Calculated properties

## a-Al<sub>2</sub>O<sub>3</sub> functionalized with OH at 7.2 groups/nm², O atom (in CHO2; bonded to C; accepting an H bond from O) of reacted HCOOH (split into CHO2 (on Al) and H (on O)), at a coverage of 0.90/nm²
PBEsol ΔSCF on r2SCAN+rVV10 geometries results
remark: not checked against measurements; one small patch, and a learned potential made the glass; the surface is metastable, as it has a lower form; other products may be lower
core-level O 1s binding-energy shift (relative to O bonded to C in gaseous HCOOH): -1.35 eV

## the gas-phase reaction Bi(SiMe3)Cl2 → BiCl2 + SiMe3
a collision-limit estimate on r2SCAN-D4//PBE0-D3(BJ) results
remark: not checked against measurements
log10 of an upper bound on the high-pressure rate constant in s⁻¹ (200 °C): -4.0
log10 of an upper bound on the high-pressure rate constant in s⁻¹ (300 °C): 0.0
log10 of an upper bound on the high-pressure rate constant in s⁻¹ (400 °C): 2.9

## amorphous In-Ga mixed oxide with a molar In-to-Ga ratio of 3:1, In atom (bonded to 6 O; 3.65 Å from the defect) at an O vacancy holding one H (charge -1; as H on metal; the missing O was bonded to 3 In and 1 Ga; nearest metals Ga at 1.6 Å, In at 2.3 Å, In at 2.6 Å, In at 3.0 Å and In at 3.6 Å)
HSE06 on r2SCAN geometries results
remark: such values missed their lab check, which had only other elements; a learned potential made the glass; it may ionize in a larger cell; metals trap two of the electrons, and in HSE06 such forms are almost never as stable as charge +1
quadrupole coupling C_Q of ¹¹⁵In: 83 MHz

## monoclinic hafnium(IV) oxide, N in an interstitial position, 0 charge state, S = 1/2, symmetry close to C1
PBEsol on HSE06 geometries results
net spin on all the Hf atoms: 0.01 electrons
net spin on all the N atoms: 0.64 electrons
net spin on all the O atoms: 0.36 electrons